First-principles data

PET-MAD-S 1.6 (machine-learned potential) gives the (100) surface of RhAg2Zn5 in I4/mmm (5.9 Å film) a surface formation energy of 1.21 J/m^2. DFT (r2SCAN) predicts that a (11-20)-oriented surface of CrB2 (chromium diboride) in R-3m (4.3 Å thick film) has a DOS within ~0.2 eV of E_F of 0.506 states/eV per atom. BEEF-vdW predicts that the (100) CaAg2GeS4 surface in I222 (10.2 Å thick film) has an EA of 4.74 eV. MACE-MPA-0 (machine-learned potential) gives the (010) ZrTiPt2Si2 surface in Pmc2_1 (14.9 Å thick film) a surface formation energy of 2.05 J/m^2. PET-OMat-S (machine-learned potential) predicts that B1 lead telluride has a polycrystalline longitudinal elastic wave velocity v_l of 2.788 km s⁻¹, an aggregate shear-wave velocity V_S of 1.502 km s⁻¹ and a Debye temperature from elastic constants of 151.9 K. Measurements on it find a longitudinal speed of sound of 2910 m/s (rock-salt, ultrasonic), a transverse speed of sound of 1610 m/s (rock-salt, ultrasonic) and a Debye temperature of 136 K (from elastic constants, ultrasonic wave velocity). DFT (r2SCAN) predicts that an As(Se) center in BeCu2SiSe4 in I-42m (25% As doping) has a calculated maximum bandgap in the neighbourhood of the Fermi energy of 0.746 eV and a calculated HOMO-LUMO energy gap ΔE_HL of 0.000 eV. DFT (PBEsol) predicts that Sn substituting for Al (site 1 of 2) in CaAl2O4 in P21/m (1 in 8) has a ΔE_sub of 6.21 eV. OFR2 predicts that YSc2Pd3 in P4/mmm has a calculated bandgap energy of 0.00 eV.